Calculated properties

hybrid DFT (HSE06) run on La2CuAlO6 [R-3] finished: magnetic moment = 0.00 μB/atom